Task: estimate the WC result for LiMgPdSn [P4222] (remark: doubtful: it includes the strain energy of another functional's geometry).
Answer: relative energy E_rel (reference: F-43m ordering) 73.82 meV atom⁻¹

Task: estimate the RPA@PBEsol result for CoRuZrGe [P4/nmm] (remark: doubtful: it includes the strain energy of another functional's geometry).
Answer: relative energy E_rel (reference: F-43m ordering) -49.74 meV atom⁻¹

Q: What does DFT-HSE06 give for AlYLaMg [P4_2/mmc] (remark: doubtful: it includes the strain energy of another functional's geometry)?
A: The relative energy E_rel (reference: F-43m ordering) is 21.54 meV atom⁻¹.

Task: estimate the SG4 result for MgScRhPt [P-42m] (remark: doubtful).
Answer: relative energy E_rel (reference: F-43m ordering) -8.222 meV atom⁻¹